{"formula": "PtHfO4", "sg": "C2/m", "xc": "rev-vdW-DF2", "lowest ω_opt(Γ) (< 0 if imaginary) [1/cm]": 60.94}
{"formula": "Ca4SeTe3", "sg": "Cmmm", "xc": "DFT-r2SCAN", "lowest ω_opt(Γ) (< 0 if imaginary) [1/cm]": 62.83}
{"formula": "HfOS", "sg": "P213", "case": "+3% uniaxial strain along [001], other dimensions held", "xc": "DFT-r2SCAN", "lowest ω_opt(Γ) (< 0 if imaginary) [1/cm]": 101.1, "direction-averaged optical dielectric constant": 6.469, "directionally averaged long-wavelength refractive index": 2.543}
{"formula": "Ga4Au3PdBa2", "sg": "P-4m2", "xc": "PET-OMat-S (machine-learned potential)", "lowest ω_opt(Γ) (< 0 if imaginary) [1/cm]": -27.16}
{"formula": "CaZnSeTe", "sg": "R3m", "xc": "DFT-r2SCAN", "lowest ω_opt(Γ) (< 0 if imaginary) [1/cm]": 26.06}
{"formula": "CsGeBiBr6", "sg": "P312", "xc": "HISS", "lowest ω_opt(Γ) (< 0 if imaginary) [1/cm]": -53.88}
{"formula": "AlIn5N3Sb3", "sg": "Amm2", "xc": "DFT-PBEsol", "lowest ω_opt(Γ) (< 0 if imaginary) [1/cm]": -205.9}
{"formula": "Ni2RuTi2Si5", "sg": "P4/mmm", "xc": "DFT-PBEsol", "lowest ω_opt(Γ) (< 0 if imaginary) [1/cm]": 65.46}